Calculated properties

Rb2AgRhCl6, (10-10) surface slab, ≈12-Å-thick layer, indices in the ordered crystal's lattice basis by HISS → electron affinity χ 2.80 eV
V2MoO6 [P4_2/mnm, tetragonal], (100) slab, 4.7 Å thick film by hybrid DFT (HSE06) (remark: doubtful: it includes the strain energy of another functional's geometry) → surface energy γ 0.73 J/m²
LaYAgZn [F-43m], (110) surface, 15.5 Å film by r²SCAN+SOC (remark: doubtful: it includes the strain energy of another functional's geometry) → surface energy γ 0.93 J/m²
PdAgBr6 [C2/m] by DFT (LDA) → volume 25.4 A^3/atom
Ta5Co [C2/m, monoclinic], (100) slab, 19.2 Å thick film by MACE-MPA-0 (machine-learned potential) → surface energy γ 2.65 J/m²
CoPS (cobalt phosphosulfide) [Pmn2_1, orthorhombic], (110) slab, 13.3 Å thick film by HISS (remark: doubtful: it includes the strain energy of another functional's geometry) → surface energy γ 1.25 J/m²
BaGaTaO5 [C2/c, monoclinic], lead dopant on a gallium site (PbGa), 1/4 substitution by DFT-PBEsol → total spin moment per cell 0.998 μ_B, largest single-site spin moment (m_max) 0.165 μ_B
BaSn2Te3 [C2/c, monoclinic], (001) slab, 8.7 Å thick film by hybrid DFT (HSE06) → surface energy γ 0.21 J/m²
Mo2C (dimolybdenum carbide) [R-3m, rhombohedral], (11-20) slab, 8.9 Å thick film by HISS → calculated energy band gap 0.00 eV; vs observed: bulk Mo2C (hexagonal, L'3 type, P63/mmc): band gap = 0 eV (a metal, no gap)
AuInSn [F-43m], (110) surface, 4.7 Å film by HSEsol+SOC (remark: doubtful) → D(E) averaged from about 0.2 eV below to about 0.2 eV above E_F 0.482 states/eV per atom
FeCo8 [I4/mmm, tetragonal], (100) slab, 7.4 Å thick film by hybrid DFT (HSE06) (remark: doubtful: the run may have ended in a false, metastable or unconverged electronic or spin state) → work function 4.77 eV
FeCoPtNi5 [P4/mmm, tetragonal], lead dopant on a platinum site (PbPt), 1/4 substitution by DFT (r2SCAN) → substitution energy 1.59 eV
Si3C4 [Imm2, orthorhombic], nitrogen dopant on a carbon site (NC) (site 6 of 8), with 6.25% nitrogen by OFR2 → D(E) averaged from about 0.4 eV below to about 0.4 eV above E_F 0.096 states/eV per atom
Mn2Cu2N [P4/mmm] by PBEsol+SOC → D(E) averaged from about 0.4 eV below to about 0.4 eV above E_F 0.643 states/eV per atom, largest single-site spin moment (m_max) 3.740 μ_B, maximum absolute local orbital moment 0.015 μ_B
Ba6CaMg [I4/mmm], (100) surface, 9.5 Å film by hybrid DFT (HSE06) → D(E) averaged from about 0.2 eV below to about 0.2 eV above E_F 1.239 states/eV per atom
Sr2N2Cl [C2/c] by DFT (r2SCAN) → closest atom–atom distance 1.314 Å
Pd3Se2 [Cmcm, orthorhombic] by hybrid DFT (HSE06) → D(E) averaged from about 0.4 eV below to about 0.4 eV above E_F 0.454 states/eV per atom
ScCoC2 [P4/nmm, tetragonal], (100) slab, 5.0 Å thick film by HISS → calculated energy band gap 0.00 eV
WP4 [C2/c, monoclinic] by mBEEF → D(E) averaged from about 0.4 eV below to about 0.4 eV above E_F 0.115 states/eV per atom
Ti2Ag3 [P4/nmm, tetragonal], (110) slab, 4.7 Å thick film by DFT (r2SCAN) → net magnetization 0.62 μB per atom
HfV2O7 (hafnium pyrovanadate) [Pa-3, cubic], antimony dopant on a hafnium site (Sb_{Hf}), 1/4 substitution by DFT-PBEsol → substitution energy 7.39 eV
V3AlC2 [P6_3/mmc, hexagonal], neutral aluminum on the vanadium site (Al_{V}) (3-fold site), calculated in a cell of 48 atoms by hybrid DFT (HSE06) → D(E) averaged from about 0.4 eV below to about 0.4 eV above E_F 0.337 states/eV per atom
Ce2O2S [P-3m1, trigonal], (11-20) slab, 3.9 Å thick film by PBEsol+SOC → net magnetization 0.38 μB per atom
Mg5Rh6Bi [Cmmm], (010) surface, 13.2 Å film by r²SCAN+SOC → work function 4.29 eV